reaction MoOCl4(g) + 2 SiH4(g) → Mo(s) + 2 SiCl2(g) + 4 H2(g) + 1/2 O2(g) by ωB97M(2) with measured sublimation enthalpies (remark: the same calculation in ωB97M-V missed its lab check) -> reaction enthalpy at 298 K 1.99 eV